| Compound | Symmetry | System | Method | Remark | Result |
|---|---|---|---|---|---|
| Mo–N bond cleavage in MoO2(OH)-NHMoO2OH (a cluster model of an oxidized molybdenum nitride surface) by HCl in aqueous solution | - | 1 M pre-complexed etchant, +3 explicit H2O, new metal-ligand bond forms first | B3LYP-D4/C-PCM | this method missed its lab check; the metal has fewer neighbors than in many solids, so may react far more easily than its film; the metal may hold too few waters; ωB97M-V's barriers on metals are below measured ones; forms with a further bridge, which can be much lower, were left out | Gibbs energy rise at 25 °C (between the two points that set ωB97M-V's barrier) -0.1 kJ/mol |
| reaction 4 Cu(s) + Cu(hfac)2(g) → 5 CuF2(s) + 8 C(s) + 2 CO2(g) + 2 HF(g) | - | hfac: hexafluoroacetylacetonate | rev-vdW-DF2 | this method missed its lab check, putting depositions too far uphill | electronic reaction energy -5.39 eV; reaction free energy with each gas at 1 bar (200 °C) -7.35 eV; reaction free energy with each gas at 1 bar (300 °C) -7.71 eV; reaction free energy with each gas at 1 bar (400 °C) -8.06 eV |
| Rh(acac)3* -> Rh(CH3C(O)CHC(CH2)O)(acac)2* + H* on Rh(111), Zn precoverage 15.9 per nm² | - | 1.57 nm² cell, acac: acetylacetonate | RPBE//rev-vdW-DF2 | - | energy of the transition state relative to the gas-phase reactant 3.55 eV |
| TaSi2 | P6222 | Be on Si's site | r2SCAN meta-GGA | not checked against measurements | solution energy (against bulk Be and bulk Si) 0.43 eV |
| amorphous In-Zn oxide (In:Zn = 5:1) | - | In atom (bonded to 5 O and 1 H; to 6 O without the defect; 2.00 Å from the defect) at an O vacancy with one H 2.8 Å away (charge -1; as H on metal; the missing O was bonded to 2 In and 1 Zn; the metals nearest to the vacant site are In at 1.8 Å, Zn at 1.9 Å, In at 2.5 Å, Zn at 2.7 Å and In at 3.6 Å) | LAK on r2SCAN geometries | such values missed their lab check, which had only other elements; a learned potential made the glass; it may ionize in a larger cell; metals trap two of the electrons, and in HSE06 such forms are almost never as stable as charge +1; the sign means little, as η is near 1 | quadrupole coupling C_Q of ¹¹⁵In -94 MHz |
| amorphous In-Zn mixed oxide with a molar In-to-Zn ratio of 1:1 | - | O atom (bonded to 3 In and 2 Zn at 2.06 to 2.29 Å), sample 6, generated by quenching, no defect introduced | LAK on r2SCAN geometries | such values missed their lab check; a learned potential made the glass | quadrupole coupling C_Q of ¹⁷O 1.06 MHz |
| amorphous In-Zn oxide (In:Zn = 1:5) | - | H atom (neighbours Zn at 1.71 Å (which has 3 O), In at 1.87 Å (4 O); nearest O at 2.49 and 2.50 Å) at interstitial H (charge -1; as H on metal; nearest metals Zn at 1.7 Å, In at 1.9 Å, Zn at 2.7 Å, Zn at 2.8 Å and Zn at 3.0 Å) | HSE06 on r2SCAN geometries | such values missed their lab check, which had only other elements; a learned potential made the glass; usually not the lowest form at this charge; includes a lasting rearrangement of the glass | quadrupole coupling C_Q of ²H 0.064 MHz; field-gradient asymmetry η 0.27 |
| bare In0.5Ga0.5As(110) surface | - | O atom (bonded to O, and to Ga and In of the surface) of intact adsorbed O2, adsorption density 0.69 nm⁻² | PBEsol ΔSCF on r2SCAN+rVV10 geometries | its lab check passed, but had no case like this; the alloy is an ordered stand-in; a bond of the surface opens; less sure, as electrons probably drifted into a level that the hole pulls down | core-level O 1s binding energy (from the vacuum level of the adsorbate-free surface, calibrated to one measured line) 536.30 eV |
| Ge | - | In_Ge-Ga_Ge, net spin moment: 0 μB for charge 0, 1 μB for charge -1 | DD-r2SCAN | the pair isn't bound at some charges | transition level above valence band (0/-1) 0.09 eV; transition level below conduction band (0/-1) 0.62 eV |
| dissociation of adsorbed MoO2Br2 into adsorbed MoOBr2 and O on the Br-covered, Si-terminated Mo3Si(110) surface (7.4 Br nm⁻²) | - | cell cross-section 1.35 nm^2 | optB88-vdW//rev-vdW-DF2 | the same calculation in rev-vdW-DF2 missed its lab check on clean surfaces' barriers; the layer rearranges into a higher form than its reference, and a lower one may exist; any barrier to entering the layer is left out; no saddle, and the path may rise further | energy of the proposed path's top relative to the gas-phase reactant 0.37 eV |
| Zn(C2H5)2* fragmentation step giving Zn(C2H5)* + C2H5* on an Pt(111) slab | - | - | rev-vdW-DF2 | this method puts whole depositions too far uphill | reaction energy (each species adsorbed separately) -1.33 eV |
| AlRh | Pm-3m, cubic | diffusion of interstitial helium | r2SCAN + harmonic transition-state theory | not checked against measurements; most of the impurity would be trapped at vacancies, so a measured diffusivity would be lower | log10 of the diffusivity in m²/s (100 °C) -12.3; log10 of the diffusivity in m²/s (400 °C) -9.6; log10 of the diffusivity in m²/s (800 °C) -8.3; activation energy of diffusion (Arrhenius slope at 400 °C) 0.46 eV; log10 of the diffusion prefactor D0 in m²/s (400 °C) -6.1 |
| reaction Ru(PhEt)(chd)* → Ru(chd)* + PhEt* on Ru(10-15) precovered with 1.2 PhEt per nm² | - | 1.69 nm² cell, PhEt: ethylbenzene, chd: 1,3-cyclohexadiene | RPBE//rev-vdW-DF2 | the saddle has no imaginary mode on a rigid slab; the clean surface's value is doubtful | energy of the transition state less that on the clean surface, both relative to the gas 0.91 eV |
| sinoite (N2OSi2) | - | P_Si-B_Si, charge +1, spin 1/2, about C1 symmetry, nucleus: B with 1 O at 1.43 Å and 3 N at 1.54 to 1.66 Å, part of the defect, 1.66 Å from the atom with the most spin | HSE06 hybrid DFT | not fully relaxed | quadrupole coupling eQVzz/h of ¹¹B -1.05 MHz; field-gradient asymmetry η 0.75; net spin on the atom (in its Voronoi cell) -0.012 electrons; net s spin on the atom (in its PAW sphere) -0.004 electrons; net p spin on the atom (in its PAW sphere) -0.013 electrons |
| CrF3(01-12) (5-fold-coordinated site) | - | reaction Cr(NMe2)* + F* + Ga(NMe2)3(g) → Cr(NMe2)2* + GaF(NMe2)2(g) at a top Cr atom (originally bonded to 5 F), 1.27 nm^2 surface supercell | RPBE//r2SCAN+rVV10 | not checked against measurements; a ligand is more a radical than an anion; a state may be metastable; another spin state is close in energy; electrons also move or pair; includes a change of distant moments; its electronic state is in doubt | reaction energy of the ligand's uptake 0.00 eV |
| amorphous In-Ga mixed oxide with a molar In-to-Ga ratio of 1:1 | - | Ga atom (bonded to 4 O; 3.99 Å from the defect) at interstitial H (charge -1; as H on metal; nearest metals In at 1.8 Å, In at 2.0 Å, Ga at 3.1 Å, Ga at 3.5 Å and Ga at 3.7 Å) | r2SCAN meta-GGA | such values missed their lab check; a learned potential made the glass; usually not the lowest form at this charge; the sign means little, as η is near 1 | quadrupole coupling C_Q of ⁷¹Ga 10.4 MHz; field-gradient asymmetry η 0.92 |
| reaction SiF* → F* + Si* on Si-terminated tetragonal WSi2(112) precovered with 16.9 Si per nm² | - | cell cross-section 1.24 nm^2 | r2SCAN+rVV10//rev-vdW-DF2 | the same calculation in rev-vdW-DF2 missed its lab check on clean surfaces' barriers; the surface itself rearranges; the layer rearranges into a lower form than its reference; the layer has a lower arrangement that the search missed; counts from the reactant's rearranged layer | activation barrier from the adsorbed reactant 1.72 eV |
| GeS2 in non-crystalline form | - | reaction S-S + HCl → S-Cl + H-S of one molecule with one S-S bond, for the bond with the lowest-energy transition state found | r2SCAN on r2SCAN+rVV10 geometries | barely checked against measurements; a learned potential made the glass; probably about 0.2 eV too low, to judge by coupled cluster on molecules; the molecule may have easier ways to react; a higher saddle may lie on the way | activation barrier (from the molecule's lowest state beside the bond) 1.24 eV |
| product complex of the gas-phase silylation MoHCp(CO)3 + SiH4 → MoH(SiH3)(CO)3 + CpH | - | singlet state | ωB97X-D3(BJ) | - | H-C distance (bond that the reaction forms) 1.10 Å; H-C Mayer bond order (bond that the reaction forms) 0.96 |
| GeSe2 in non-crystalline form | - | reaction Se-Se + HCl → Se-Cl + H-Se of one molecule with one Se-Se bond, for the bond with the lowest-energy transition state found | rev-vdW-DF2 on r2SCAN+rVV10 geometries | barely checked against measurements; a learned potential made the glass; probably about 0.2 eV too low, to judge by coupled cluster on molecules; the attacked bond doesn't fully break | activation barrier (from the molecule's lowest state beside the bond) 1.29 eV |
| α-cristobalite SiO2(101) slab terminated by 2.4 Me3SiO and 2.4 OH groups per nm² of surface | - | N atom (in a molecule with no bond to the surface; bonded to 3 C; one of 2 alike) of intact adsorbed 1,3-dimethylimidazol-2-ylidene, adsorption density 0.61 nm⁻² | r2SCAN ΔSCF on r2SCAN+rVV10 geometries | its lab check passed, but had no case like this; one of several forms of this termination | core-level N 1s binding energy (from the vacuum level of the adsorbate-free surface, calibrated to one measured line) 405.91 eV |
| NTa | Fm-3m, cubic | suspended (100)-oriented film, 0.44 nm in thickness,, number of atomic layers: 2, T: 300 K, transport axis: [011] | PBEsol + non-self-consistent spin-orbit coupling on rescaled r2SCAN geometries | not checked against measurements | ballistic conductance per width 10.1 G₀/nm; ballistic conductance per cross-sectional area 1.79 ×10¹⁵ S/m²; ratio to the bulk's ballistic conductance per area 1.14; ratio to the bulk's conductivity (at the same constant relaxation time) 0.870 |
| hydrogen interstitial defect in a-In-Si-O, In/Si = 5/1 | - | structure 3, 155 atoms per cell | HISS + transition-state theory with r2SCAN prefactors | a learned potential made the glass; the activation energy is too high, to judge by measurements on In-Ga-Zn oxides | log10 of the defect's diffusivity in cm²/s (charge +1, at 100 °C) -21.7; log10 of the defect's diffusivity in cm²/s (charge +1, at 200 °C) -17.5; log10 of the defect's diffusivity in cm²/s (charge +1, at 300 °C) -14.7; log10 of the defect's diffusivity in cm²/s (charge +1, at 400 °C) -12.7 |
| In_P point defect near the interface of a coherent In0.5Ga0.5As epilayer on InP(001) | - | 8.1 Å into the InP from interface 1, site bonded to 4 In | HISS | one site in one model; shallow levels aren't counted | stable charge with the Fermi level at the VBM of In0.5Ga0.5As 1 e; stable charge with the Fermi level at the CBM of In0.5Ga0.5As -1 e |